Formula  Space group  Case  Functional  Remark  Result
alpha-quartz silicon(IV) oxide  P3221  Au diffusing interstitially, path: the lowest for long-range travel along one line, charge +1  r²SCAN  not checked against measurements  migration barrier 0.23 eV
splitting of CHCCH* into CHC* and CH* on the TaSi2(10-12) surface with silicon as the outermost layer  -  -  optB88-vdW//rev-vdW-DF2  the same calculation in rev-vdW-DF2 missed its lab check; the surface itself rearranges  activation barrier from the adsorbed reactant 1.18 eV
tungsten silicide (WSi2)  I4/mmm  C11b structure, in uniaxial strain normal to (001), lateral lattice held  RPBE  not checked against measurements; in r2SCAN an instability sets in before the peak  ideal strength in uniaxial strain (first peak of the true stress) 35.0 GPa; engineering tensile strain at the peak stress 16.3 %
molecular O2 trapped interstitially in an amorphous In/Ga/Zn oxide, In:Ga:Zn = 1:2:1  -  at a site beside a void where it rests at charge 0 as a triplet O2 molecule, with O bonded to no metal, and O bonded to Zn at 2.32 Å  DD-PBE0  a learned potential made the glass; not checked against measurements, and a related check on crystals missed; one site in one model  effective correlation energy U 0.53 eV
one Co atom on free-standing monolayer 1H-WSe2 with one Se vacancy in the upper face  -  where it lands from below  r2SCAN+rVV10  this method missed its lab check  height above the sheet's mid-plane -2.65 Å
4H-SiC (P63mc) with In on 2.08% of the Si sites (1.0×10²¹ cm⁻³)  -  periodic array of neutral dopants, site beside 4 C (hexagonal), at the undoped r2SCAN lattice, site symmetry 3m, no spin-orbit coupling  r²SCAN  not checked against measurements; another form is close in energy, and other methods may prefer it  Fermi level below the valence band edge (undoped host with as many holes in rigid bands) 0.163 eV; density of states at the Fermi level (undoped host with as many holes in rigid bands) 9.3e+21 per eV per cm³
amorphous InGaZnO4 generated with a cooling rate of 3 K/ps  -  H atom (of a hydroxyl; nearest O at 1.004 and 1.67 Å; its O has Ga at 1.84 Å (which has 4 O), In at 2.12 Å (5 O)) at interstitial H (charge +1; as a hydroxyl; nearest metals Ga at 2.4 Å, In at 2.6 Å, Zn at 2.7 Å, Zn at 2.7 Å and Ga at 2.9 Å)  r²SCAN  such values missed their lab check, which had only other elements; a learned potential made the glass  quadrupole coupling C_Q of ²H 0.185 MHz; field-gradient asymmetry η 0.10
gas-phase dissociative electron attachment e⁻ + IrCp(CO)(NH3) → IrCp(NH3)⁻ (rearranged) + CO  -  -  PBE0-D3(BJ)//ωB97X-D3(BJ)  not checked against measurements  thermochemical threshold energy at 0 K 2.81 eV